Calculated properties

Si(001)-(2×1) surface terminated with hydrogen except at the reaction site, band of the Si-Cl stretch of Cl bonded to Si (mixed with the motion of the slab's own bonds; one mode per cell) at the reacting site before the step Cl* + H* → HCl(g) (with both atoms from the first of two neighbouring top atoms that aren't dimerised (SiH-Cl and GeH-H); each site atom also has an outer H), in-plane cell area of 2.4 nm² | rev-vdW-DF2 | mean length of the stretching bonds: 2.091 Å
bare AlN(10-10), band of the Mo-N stretch of N bonded to two Al and Mo (one mode per cell) at the reacting site after the step MoO2Cl2 → MoO2Cl* + Cl*, in-plane cell area of 0.9 nm² | PBEsol (remark: the product may have lower forms) | mean length of the stretching bonds: 1.830 Å
α-cristobalite SiO2(101) with 4.9 single silanols per nm², band of the O-H stretch of weakly hydrogen-bonded OH bonded to Si (2 modes per cell) at the reacting site before the step O-H* + SiMe3Cl → O-SiMe2Cl* + CH4, 1.6 nm² cell | rev-vdW-DF2 | mean length of the stretching bonds: 0.981 Å
NH₂/NH-terminated β-Si₃N₄(0001) (6.0 NH₂ nm⁻², 6.0 NH nm⁻²), band of the antisymmetric N-H stretch of NH2 bonded to Si (2 modes per cell) at the reacting site after the step N-H* + Hf(NEtMe)4 → N-Hf(NEtMe)3* + HNEtMe, in-plane cell area of 1.5 nm² | r2SCAN+rVV10 (remark: the product may have lower forms) | mean length of the stretching bonds: 1.012 Å | Cartesian force constant between the bond's two atoms (along the bond): 41.5 eV/Å²
amorphous Al2O3 with 7.2 F per nm², band of the antisymmetric Al-F stretch of F bonded to two Al (mixed with the motion of the slab's own bonds; one mode per cell), 1.1 nm² cell | PBEsol (remark: one small patch, and a learned potential made the glass) | mean length of the stretching bonds: 1.793 Å